First-principles data

r2SCAN gives rhombohedral SrZrN2 [R-3m] an ε∞ of 9.07, a phonon contribution to the static permittivity of 169, a refraction index of 3.01, an optical birefringence of 0.210, a sub-bandgap reflectance of 0.251 and an electronic polarisability of 10.1 Å³ per formula unit.
r2SCAN and r2SCAN+rVV10 predicts that monoclinic Hg2TeBr3 [P2_1/c] has an ε∞ of 6.01, a phonon contribution to the static permittivity of 10.9, a refraction index of 2.45, an optical birefringence of 0.371, a sub-bandgap reflectance of 0.177 and an electronic polarisability of 27.5 Å³ per formula unit.